Simulation summary

According to DFT-r2SCAN, the (100) surface of olivine-type Mg2SiS4 (Pnma) (ending in Mg over 2 S) has a filled surface states above valence top of 0.42 eV and a tensile surface stress averaged over directions of -1.4 N/m.
At the DFT-r2SCAN level, the (001) surface of SrZrO3 (Pnma) (ending in 2 O over O) shows a filled surface states above valence top of 0.26 eV and a tensile surface stress averaged over directions of 1.4 N/m.
According to DFT-r2SCAN, the (111) surface of Ag2SeO4 (Fddd) (ending in Ag over O) has a filled surface states above valence top of 0.16 eV and a tensile surface stress averaged over directions of 0.5 N/m.
According to DFT-r2SCAN, SrNdCuS$_3$(001) (Pnma) (top layer Sr, then S) (remark: 4f levels left out) has a filled surface states above valence top of 0.22 eV and a tensile surface stress averaged over directions of -0.9 N/m.
According to DFT-r2SCAN, the (100) surface of Cu3(AsO4)2 (P-1) (ending in half a plane of Cu over O, O, Cu, O and As) has a filled surface states above valence top of 0.11 eV, an empty surface states below conduction bottom of 0.65 eV and a tensile surface stress averaged over directions of 0.5 N/m.
According to r2SCAN+rVV10, the (112) surface plane of LiNO3·3H2O (#63) (top layer O (out of NO3H), then H, NO2H (out of NO3H) and H) has a filled surface states above valence top of 0.25 eV and a tensile surface stress averaged over directions of 0.2 N/m.
According to DFT-r2SCAN, BaLaAlO$_4$(001) (P2$_1$2$_1$2$_1$) (top layer La, then O) has a filled surface states above valence top of 0.15 eV, an empty surface states below conduction bottom of 1.32 eV and a tensile surface stress averaged over directions of -0.3 N/m.
At the r2SCAN+rVV10 level, C$_6$H$_8$Cl$_2$O$_4$Pb$_2$(011) (P2$_1$/c) (top layer Cl, then Cl, a half layer of Pb, H, HO, H$_5$O, C, PbH, C$_3$O, C, CO and Cl) shows a filled surface states above valence top of 0.96 eV, an empty surface states below conduction bottom of 0.74 eV and a tensile surface stress averaged over directions of 0.0 N/m.
According to DFT-r2SCAN, MgZr$_2$O$_5$(001) (Cmcm) (top layer a half layer of MgO, then O) has a filled surface states above valence top of 0.40 eV, an empty surface states below conduction bottom of 0.16 eV and a tensile surface stress averaged over directions of 0.2 N/m.
According to DFT-r2SCAN, KCr$_5$S$_8$(91$\bar{1}$) (C2/m) (top layer CrS$_3$ (out of KCr$_5$S$_8$), then KCr$_4$S$_5$ (out of KCr$_5$S$_8$) and KCr$_5$S$_8$) has a filled surface states above valence top of 0.12 eV, an empty surface states below conduction bottom of 0.29 eV and a tensile surface stress averaged over directions of 0.4 N/m.
According to DFT-r2SCAN, LiErO$_2$(103) (I4$_1$/amd) (top layer Li, then O and O) (remark: 4f levels left out) has a filled surface states above valence top of 0.26 eV, an empty surface states below conduction bottom of 1.16 eV and a tensile surface stress averaged over directions of 0.4 N/m.
According to DFT-r2SCAN, the (110) surface of LaGaTiO5 (C2/c) (ending in O over LaGaO) has a filled surface states above valence top of 0.22 eV and a tensile surface stress averaged over directions of 1.6 N/m.
According to DFT-r2SCAN, the (001) surface of Y2Ge2O7 (P43212) (ending in half a plane of Y2Ge2O2 over O) has a filled surface states above valence top of 0.51 eV and a tensile surface stress averaged over directions of -1.3 N/m.
At the DFT-r2SCAN level, the (101) surface of rutile SnO2 (P42/mnm) (ending in O over Sn) shows a filled surface states above valence top of 0.27 eV, an empty surface states below conduction bottom of 0.17 eV and a tensile surface stress averaged over directions of 2.9 N/m.
At the DFT-r2SCAN level, LaBi$_2$O$_4$I(102) (P4/mmm) (top layer O, then O and LaBi$_2$I) shows a filled surface states above valence top of 0.60 eV and a tensile surface stress averaged over directions of 0.6 N/m.
At the r2SCAN+rVV10 level, NdSBr(010) (P2$_1$/c) (top layer S, then Br) (remark: 4f levels left out) shows a filled surface states above valence top of 0.42 eV and a tensile surface stress averaged over directions of -0.2 N/m.
According to DFT-r2SCAN, α-Al$_2$O$_3$(01$\bar{1}$2) (top layer O, then Al) has a filled surface states above valence top of 0.71 eV, an empty surface states below conduction bottom of 1.50 eV and a tensile surface stress averaged over directions of 0.7 N/m.
At the DFT-r2SCAN level, the (10-10) surface of CaAl2Ge2O8 (P-3) (ending in half a plane of CaO2 over AlGeO) shows a filled surface states above valence top of 0.88 eV, an empty surface states below conduction bottom of 0.13 eV and a tensile surface stress averaged over directions of 2.1 N/m.
According to DFT-r2SCAN, Ba$_4$Sn$_3$O$_{10}$(001) (Cmce) (top layer a half layer of O, then O) has a filled surface states above valence top of 0.15 eV, an empty surface states below conduction bottom of 0.42 eV and a tensile surface stress averaged over directions of -0.4 N/m.
According to DFT-r2SCAN, Ca$_4$Nb$_2$O$_9$(10$\bar{1}$) (P2$_1$/c) (top layer O, then CaO$_2$) has a filled surface states above valence top of 1.31 eV and a tensile surface stress averaged over directions of -0.3 N/m.
According to DFT-r2SCAN, the (110) surface of Mg2RuH6 (Fm-3m) (ending in half a plane of H over Mg2RuH2) has a filled surface states above valence top of 0.52 eV and a tensile surface stress averaged over directions of 0.0 N/m.
At the r2SCAN+U level, the (010) face of NaCaMn$_2$(HPO$_4$)$_2$(PO$_4$) (C2/c) (top layer a half layer of H$_4$O$_4$, then Na) shows a filled surface states above valence top of 0.17 eV, an empty surface states below conduction bottom of 0.29 eV and a tensile surface stress averaged over directions of 1.1 N/m.
According to DFT-r2SCAN, the (101) surface plane of BiAl2S4 (P4/nnc) (terminated by half a plane of S over half a plane of Al, half a plane of S, S, Al, S and Bi) has a filled surface states above valence top of 0.19 eV, an empty surface states below conduction bottom of 0.32 eV and a tensile surface stress averaged over directions of -0.1 N/m.
According to DFT-r2SCAN, monoclinic LaPO$_4$(010) (top layer O, then O and LaPO) has a filled surface states above valence top of 0.12 eV, an empty surface states below conduction bottom of 0.24 eV and a tensile surface stress averaged over directions of 1.8 N/m.